{"compound": "monoclinic hafnia", "space_group": "P21/c, No. 14", "system": "Ca_Hf-Li_i pair, spin-1/2 center with charge 0 and roughly C1 symmetry", "method": "DD-PBE0 on HSE06 geometries", "remark": "this charge is never the stable one", "N↑ − N↓ summed over all Ca atoms [electrons]": 0.01, "N↑ − N↓ summed over all Hf atoms [electrons]": -0.03, "N↑ − N↓ summed over all Li atoms [electrons]": 0.00, "N↑ − N↓ summed over all O atoms [electrons]": 1.02}
{"compound": "cubic Y2O3", "space_group": "Ia-3", "system": "Ca on Y's site, charge 0, spin 1/2, on the Y site with 6 O at a mean 2.28 Å, about C1 symmetry", "method": "PBEsol on HSE06 geometries", "remark": "a lower, rearranged state exists", "N↑ − N↓ summed over all Ca atoms [electrons]": 0.00, "N↑ − N↓ summed over all O atoms [electrons]": 1.02, "N↑ − N↓ summed over all Y atoms [electrons]": -0.02}